transition-state theory on r2SCAN+rVV10 predicts that the reaction GeCl4(g) → GeCl3* + Cl* (dissociative adsorption) at the two atoms of one dimer (bare Ge and bare Ge) on otherwise H-covered Ge(001)-2×1 (2.56 nm² cell) (remark: this method missed its lab check on barriers) has a log10 of the reaction rate per free site in s⁻¹ from the gas at 1 Torr and 300 °C of 3.0, a log10 of the reaction rate per free site in s⁻¹ from the gas at 1 Torr and 400 °C of 2.8, a log10 of the reaction rate per free site in s⁻¹ from the gas at 1 Torr and 500 °C of 2.7, a log10 k_ads→TS (k in s⁻¹) at 300 °C of 10.4, a log10 k_ads→TS (k in s⁻¹) at 400 °C of 10.7 and a log10 k_ads→TS (k in s⁻¹) at 500 °C of 10.9.
transition-state theory on RPBE//r2SCAN+rVV10 predicts that the reaction O-WF5* + iPrOH → O-WF4(OiPr)* + HF (co-reactant's ligand exchange; following O-H* + WF6 → O-WF5* + HF; the grafted W is bonded to one O of the surface) on (101) surface of α-cristobalite SiO2 with 4.9 Q³ silanols per nm² (A_cell = 1.63 nm²) (remark: r2SCAN+rVV10 missed its lab check on barriers) has a log10 of the reaction rate per free site (s⁻¹) from the gas phase at 1 Torr and 100 °C of -14.5, a log10 of the reaction rate per free site (s⁻¹) from the gas phase at 1 Torr and 200 °C of -11.4, a log10 of the reaction rate per free site (s⁻¹) from the gas phase at 1 Torr and 300 °C of -9.4, a log10 of the reaction rate per free site (s⁻¹) from the gas phase at 1 Torr and 400 °C of -7.9, a log10 surface reaction rate constant (s⁻¹, from the adsorbed state, 100 °C) of -6.4 and a log10 surface reaction rate constant (s⁻¹, from the adsorbed state, 200 °C) of -2.5.
transition-state theory on rev-vdW-DF2//r2SCAN+rVV10 predicts that the reaction Si-H* + AlMeCl2 → Si-AlCl2* + CH4 (ligand exchange on a hydrogen-ended surface) on H-terminated Si(100)-(2×1) with one H per dimer atom (A_cell = 1.18 nm²) (remark: not checked against measurements) has a log10 of the reaction rate per free site (s⁻¹) from the gas phase at 1 Torr and 100 °C of -8.0, a log10 of the reaction rate per free site (s⁻¹) from the gas phase at 1 Torr and 200 °C of -6.1, a log10 of the reaction rate per free site (s⁻¹) from the gas phase at 1 Torr and 300 °C of -4.8, a log10 of the reaction rate per free site (s⁻¹) from the gas phase at 1 Torr and 400 °C of -3.9, a log10 surface reaction rate constant (s⁻¹, from the adsorbed state, 100 °C) of -4.7 and a log10 surface reaction rate constant (s⁻¹, from the adsorbed state, 200 °C) of -1.1.
transition-state theory on HSE06-D3(BJ)//r2SCAN+rVV10 predicts that the reaction O-SiHCl2* + H2O → O-SiHCl(OH)* + HCl (co-reactant's ligand exchange; following O-H* + SiHCl3 → O-SiHCl2* + HCl; the grafted Si is bonded to one O of the surface) on hydroxylated α-Al2O3(0001) (15.3 bridging OH nm⁻²) (A_cell = 1.37 nm²) (remark: r2SCAN+rVV10 missed its lab check on barriers) has a log10 of the reaction rate per free site (s⁻¹) from the gas phase at 1 Torr and 100 °C of 3.2, a log10 of the reaction rate per free site (s⁻¹) from the gas phase at 1 Torr and 200 °C of 2.9, a log10 of the reaction rate per free site (s⁻¹) from the gas phase at 1 Torr and 300 °C of 2.7, a log10 of the reaction rate per free site (s⁻¹) from the gas phase at 1 Torr and 400 °C of 2.6, a log10 surface reaction rate constant (s⁻¹, from the adsorbed state, 100 °C) of 5.7 and a log10 surface reaction rate constant (s⁻¹, from the adsorbed state, 200 °C) of 7.0.
transition-state theory on HSE06-D3(BJ)//r2SCAN+rVV10 predicts that the reaction NH3(g) + C2H5* → NH2* + C2H6(g) (exchange with a surface group; the molecule's H atom bonds to the surface group's C atom, and the rest of the molecule stays on the surface) at a surface Ga atom on GaN (11-20) surface, otherwise clean (adjacent N-H group, surface supercell of 1.14 nm²) (remark: not checked against measurements; the barrier may be largely the molecule's release from another site; the products lie above the transition state) has a log10 of the reaction rate per free site in s⁻¹ from the gas at 1 Torr and 700 °C of 1.8, a log10 of the reaction rate per free site in s⁻¹ from the gas at 1 Torr and 900 °C of 2.0 and a log10 of the reaction rate per free site in s⁻¹ from the gas at 1 Torr and 1100 °C of 2.1.